We ran r2SCAN+rVV10 on a loss peak (mostly the antisymmetric C-H stretch of CH3 bonded to Si) in the infrared difference spectrum (after less before, reacting groups only, field normal to the surface, 20 cm-1 line width) of the step O-SiMe3* + BCl3 → O-BCl2* + SiMe3Cl (earlier: SiMe3(NMe2) binds at O-H and loses NMe2 as HNMe2) on hydroxylated α-cristobalite SiO2(101) (single silanols, 4.9 OH/nm²) (1.6 nm² surface cell) (remark: not checked against measurements; the product may have lower forms) and found that its IR intensity loss per cell (equivalent single line of the same peak height) is 16 km/mol.
We ran r2SCAN+rVV10 on a loss peak (mostly the O-H stretch of OH bonded to Ga) in the infrared difference spectrum (after less before, reacting groups only, field normal to the surface, 20 cm-1 line width) of the step O-H* + MoO2Cl2 → O-MoO2Cl* + HCl on OH-terminated amorphous InGaZnO4 (6.9 OH nm⁻²) (1.2 nm² surface cell) (remark: not checked against measurements; one small patch, and a learned potential made the glass; the product may have lower forms) and found that its IR intensity loss per cell (equivalent single line of the same peak height) is 7.9 km/mol.